DFT results

The reaction O-H* + SiH3(NiPr2) → O-SiH3* + HNiPr2 (first ligand exchange) on GaAs(110) surface terminated by one OH per top-layer Ga and one H per top-layer As (1.35 nm² surface cell) was studied in r2SCAN+rVV10, where its ZPE(TS) − ZPE(adsorbed state) equals -0.09 eV, its difference in zero-point energy between the transition state and the separated reactants equals -0.06 eV, its ZPE correction to the adsorption energy of the unreacted adsorbed state equals 0.03 eV and its difference in zero-point energy between the separated products and the separated reactants (products minus reactants) equals 0.04 eV.

Within DFT-HSE06, the (V_B–O_N) defect complex in boron nitride (BN) in F-43m (charge 0, spin 1, about C3v symmetry, nucleus: N with 4 B at 1.56 to 1.58 Å, 2.46 Å from the atom with the most spin, mean of 3 alike) is found to have a ¹⁴N HFC principal value Aii (lowest in magnitude) of 1.79 MHz, a ¹⁴N A-tensor eigenvalue of intermediate magnitude of 1.82 MHz, a largest-magnitude principal component of the nitrogen-14 hyperfine interaction of 4.93 MHz and a core spin-polarisation contribution to the ¹⁴N Fermi contact term of -0.93 MHz.